Computed values

According to rev-vdW-DF2, splitting of SiHOC(CH₃)(CHC(CH₃)(O))* on Rh(100) into co-product adsorbates acetylacetonate (acac*) and SiH* (acac: acetylacetonate) (remark: not checked against measurements) has a reaction energy relative to isolated adsorbed species, without coadsorbate interactions of -0.36 eV.
According to HSE06 hybrid DFT, the point defect Re_Ga in beta-Ga₂O₃ (6-coordinate Ga site, mean Ga–O bond length 2.00 Å, spin-only moments 1 μB (charge +3) and 2 μB (charge +2)) (remark: the host also self-traps holes; such energies were too low in their lab check) has a vertical luminescence energy for valence-band hole capture, initial defect charge +2 of 0.13 eV and a vertical photoionization energy for hole emission from charge state +3 of 2.13 eV.
At the rev-vdW-DF2 level, the reaction Ru(acac)3(g) → Ru(s) + 9/2 C2H4(g) + 6 CO(g) + 3/2 H2(g) (acac: acetylacetonate) (remark: this method missed its lab check, putting depositions too far uphill) shows an electronic contribution to the reaction energy of 10.04 eV, a reaction Gibbs energy at 200 °C with all gaseous species at partial pressures of 1 bar of 0.77 eV, a reaction Gibbs energy at 300 °C with all gaseous species at partial pressures of 1 bar of -0.92 eV and a reaction Gibbs energy at 400 °C with all gaseous species at partial pressures of 1 bar of -2.61 eV.
At the transition-state theory with Eckart tunneling on PBE0-D3(BJ)//ωB97X-D3(BJ) level, the gas-phase abstraction Ru(cymene)(chd) + OH → Ru(cyclo[CH2CHCHCHCHCH])(cymene) + H2O (chd: 1,3-cyclohexadiene, cymene: p-cymene) (remark: not checked against measurements; overstated, as the saddle lies below the reactants) shows a base-10 logarithm of the limiting high-pressure rate constant k∞ in cm³ molecule⁻¹ s⁻¹ at 100 °C of -10.8, a base-10 logarithm of the limiting high-pressure rate constant k∞ in cm³ molecule⁻¹ s⁻¹ at 200 °C of -11.2, a base-10 logarithm of the limiting high-pressure rate constant k∞ in cm³ molecule⁻¹ s⁻¹ at 300 °C of -11.5 and a base-10 logarithm of the limiting high-pressure rate constant k∞ in cm³ molecule⁻¹ s⁻¹ at 400 °C of -11.7.
According to r2SCAN-D4//ωB97X-D3(BJ), an intermediate of the gas-phase protolysis PtF6 + CH3OH → Pt(CH3O)F5 + HF (triplet, whose only reacting bonds are the old Pt-F and the new H-F) (remark: not checked against measurements; strong spin-orbit coupling is left out) has a 298 K enthalpy referenced to the isolated reactants of -13.8 kJ mol⁻¹.
At the DFT (PBEsol) level, antipolar orthorhombic (Pbca) HfO2 with Ba on 6.25% of the cation sites and compensating vacancies on 3.12% of the O sites (clamped to the polar phase's (001) plane at +2% biaxial strain, in its own lowest orientation, one quasi-random Hf30Ba2O62 cell) (remark: not checked against measurements) shows a shortest edge length of the pseudo-cubic unit cell of 4.937 Å, an intermediate axis length of the pseudocubic unit cell of 5.117 Å and a longest pseudocubic axis of 5.379 Å.
According to HISS, N substituting for the Si atom at a dangling-bond site (three Si back bonds) near the Si₂N₂O/Si(001) interface (distance from interface 2 into the Si: 1.0 Å) (remark: one site in one model; not checked against measurements) has a passivation reaction energy (negative if exothermic) exchanging atoms with N2 molecules and Si (Fermi level at mid-gap of Si) of 0.42 eV.
At the r2SCAN with a full core hole level, an O atom (neighbours Zn at 1.94 Å (which has 4 O), Zn at 2.04 Å (4 O), In at 2.17 Å (6 O), In at 2.45 Å (4 O); 3.85 Å from the defect) at an O vacancy (charge 0; the missing O was bonded to 1 In and 2 Zn; nearest metals Zn at 1.7 Å, In at 1.8 Å, Zn at 2.3 Å, Zn at 3.4 Å and Zn at 3.5 Å) in amorphous In-Zn-O with In:Zn = 1:1 (remark: such values missed their lab check; a learned potential made the glass; the structure isn't a minimum in HSE06) shows an O K-edge NEXAFS onset shift referenced to the same atom without the defect of -0.06 eV and an O K-edge absorption centroid shift relative to the same atom without the defect of 0.05 eV.
At the r2SCAN with half a core hole level, an O atom (neighbours Zn at 1.93 Å (which has 4 O), Zn at 1.95 Å (3 O), Ga at 1.96 Å (4 O), Zn at 1.97 Å (4 O); 2.86 Å from the defect) at an O vacancy (charge +2; the missing O was bonded to 4 Zn; nearest metals Zn at 2.4 Å, Zn at 2.5 Å, Zn at 2.5 Å, Zn at 2.7 Å and Zn at 3.6 Å) in amorphous Ga-Zn-O with Ga:Zn = 1:5 (spectral broadening 1 eV, measured ZnO peak used as the energy calibration standard) (remark: such values missed their lab check; a learned potential made the glass) shows an oxygen K-edge photoabsorption onset (defined by σ reaching 0.25 Mb) of 532.21 eV, an intensity-weighted mean energy of the O K-edge absorption (528–548 eV) of 539.34 eV, a 1st peak energy in O K-XANES (of 4 peaks) of 536.3 eV, an E_peak (O K-edge XAS, 2nd of 4 peaks) of 538.2 eV, a hν at O K-edge XAS peak 3 of 4 of 541.7 eV and a position of the 4th of 4 absorption peaks at the O K edge of 546.4 eV.
At the PBEsol on r2SCAN+rVV10 geometries level, a short-circuited TaN(111)/Hf₀.₅Zr₀.₅O₂(001)/TaN(111) capacitor with a polar Pca2_1 film and Ta-terminated electrodes (ordered alloy, 10 cation layers thick, TaN (NaCl structure) strained to the film's in-plane lattice, single-domain state, abrupt interfaces, polarization zero at cubic fluorite) (remark: the same calculation in r2SCAN+rVV10 missed its lab check; an electrode reconstructed; includes any change in the interface's bonding) shows a switching-induced shift of the electron injection barrier (P away from minus toward the electrode) of -0.71 eV.
According to r2SCAN on HSE06 geometries, the point defect Rhᵢ in beta-Si₃N₄ (charge +2, spin 1/2, about Ci symmetry, nucleus: Rh with 6 N at 2.29 to 2.49 Å, part of the defect and with the most spin) has an atomic spin population (Voronoi partitioning) of 0.776 electrons.
According to B2GP-PLYP-D3(BJ)//ωB97X-D3(BJ), the gas-phase dissociative electron attachment e⁻ + SeH(NHtBu) → Se(NHtBu) + H⁻ (remark: not checked against measurements) has a thermochemical threshold at 0 K of 2.11 eV.
At the r2SCAN meta-GGA level, a Ga atom (bonded to 4 O; 3.54 Å from the defect) at an O vacancy (charge +2; the missing O was bonded to 2 In and 1 Ga; nearest metals Ga at 2.1 Å, In at 2.5 Å, In at 2.7 Å, In at 3.1 Å and In at 3.2 Å) in amorphous In-Ga-O with In:Ga = 3:1 (remark: not checked against measurements; a learned potential made the glass; without the cell's charged background, about 0.2 eV higher per unit of positive charge; with the core hole its sign may differ) shows an initial-state ΔBE(Ga 1s) vs. the Ga mean in the defect-free film of 0.01 eV and an initial-state Ga 1s core-level binding energy shift relative to the same atom in the defect-free structure of 0.08 eV.
At the DD-PBE0 on HSE06 geometries level, La on Al's site next to interstitial Cu in alpha-Al2O3 (space group R-3c) (charge +3, spin 1, about C1 symmetry, nucleus: O with 4 Al at 1.90 to 2.13 Å and 1 Cu at 1.92 Å, 1.92 Å from the atom with the most spin) (remark: the sign means little, as η is near 1) shows a ¹⁷O quadrupole coupling constant of -3.45 MHz.
At the r2SCAN+rVV10 level, the reaction Se-Se + H2 → Se-H + H-Se of one molecule with one Se-Se bond in vitreous GeSe₂ (at one 2.41 Å bond picked for a low transition state, with the attacked Se bonded to 1 Ge and 1 Se, and the leaving Se to 1 Se and 1 Ge at an angle of 96° to the bond, with the molecule beside it, before it reacts) (remark: a learned potential made the glass) shows an internuclear distance r(Se–Se), attacked atom to leaving atom of 2.41 Å, a Se–H attack distance (target atom to the attacking atom of the molecule) of 2.71 Å, a distance between the attacking H of the molecule and the transferred H of 0.74 Å and a distance d(Se–H) between the leaving and transferred atoms of 3.17 Å.
At the rev-vdW-DF2 level, a bilayer of GaSe-type GaInSe2 (Se-In-Ga-Se from the bottom) on GaSe-type GaInSe2 (Se-Ga-In-Se from the bottom) in AbbA BaaB stacking (stacking order: bottom → top, anions: uppercase) (remark: not checked against measurements; sensitive to the choice of valence shells) shows an interlayer distance between facing atomic planes of 3.117 Å.
According to HSE06 hybrid DFT, Ti on Y's site in cubic Y2O3 (space group Ia-3) (charge +2, spin 1/2, on the Y site with 6 O at a mean 2.28 Å, about C1 symmetry, nucleus: Y with 6 O at 2.21 to 2.40 Å, 2.25 Å from the atom with the most spin) has an atomic spin population (Voronoi partitioning) of -0.012 electrons, a l = 0 projected spin population in the atom's PAW sphere of -0.002 electrons, a Np↑ − Np↓ in the atom's PAW sphere of -0.007 electrons and a d-projected spin magnetization within the atom's PAW sphere of -0.014 electrons.
According to RPBE//rev-vdW-DF2, the surface reaction CH₃CH₂OH* → CH₃CHOH* + H* on the (111) face of iridium at an initial methylcyclopentadienyl (MeCp) coverage of 1.9 nm⁻² (A = 1.61 nm²) (remark: the reactant is unbound in this method, so this means little) has a reaction barrier measured from the adsorbed reactant of 0.71 eV.
At the RPBE//r2SCAN+rVV10 level, the reaction O-SiH2(NHtBu)* + H2O2 → O-SiH(NHtBu)(OH)* + H2O (oxidant's insertion; following O-H* + SiH2(NHtBu)2 → O-SiH2(NHtBu)* + tBuNH2; the grafted Si is bonded to one O of the surface) on α-cristobalite SiO₂(101) with a single-silanol density of 4.9 nm⁻² (simulation cell of area 1.63 nm²) (remark: not checked against measurements) shows a reactant Ead (negative for exothermic adsorption) of -0.31 eV, an energy of reaction ΔEr (reactants and products both separated) of -4.37 eV, an energy of the separated products relative to the separated reactants for the best site identified of -4.42 eV, a relative energy of the adsorbed product state before desorption (separated reactants = 0) of -4.69 eV and an energy cost of releasing the product molecule from the surface into the gas phase of 0.32 eV.
According to r2SCAN ΔSCF on r2SCAN+rVV10 geometries, a B atom (in B2H6; bonded to 4 H) of reacted B2H6 (rearranged) on hydroxylated monoclinic HfO₂ (001) facet with 7.6 μ-OH groups per nm² (adsorbate coverage of 0.95 per nm²) (remark: its lab check passed, but had no case like this; other products may be lower) has an EB(B 1s) (adsorbate-free surface E_vac = 0, calibrated to one experimental line) of 193.60 eV.
According to PBEsol on r2SCAN+rVV10 geometries, a free-standing (011) film of 10 cation layers cut from polar orthorhombic (Pca21) ZrO2 (polar axis c, bare) (remark: not checked against measurements; includes the effect of the field from its faces' net charge; it may have no barrier to the lower form; only metastable) has a surface excess energy per unit area relative to the parent crystal, averaged over both sides of 1.751 J/m2 and a relative energy ΔE referenced to monoclinic P21/c bulk of 465.9 meV per cation.
According to r2SCAN+rVV10, CoCp2 adsorbed on bare W(110) (undissociated, 0.88 molecules/nm²) (remark: this method missed its lab check; partly dissociated, with a bond stretched by over 18%) has an adsorption energy (negative if bound) of -5.05 eV.
According to RPBE on r2SCAN geometries, vacancy-assisted Cr migration in RuAl (space group Pm3̄m, cubic) (Al-site substitutional–vacancy pair, vacancy also on the Al site) (remark: not checked against measurements; the vacancy wasn't relaxed in its final electronic state; in the lowest pair an atom of Ru has filled the Al vacancy and left its own site empty) has a solute–vacancy binding energy (positive = attractive) of 0.01 eV.
At the HSE06 on r2SCAN+rVV10 geometries level, zinc blende GaN with Li on 2.08% of the cation sites and Si on 4.17% of the cation sites (stress-free, one quasi-random Ga45Si2LiN48 cell) (remark: this method missed its lab check) shows a calculated band-gap energy (counting any defect levels) of 2.73 eV.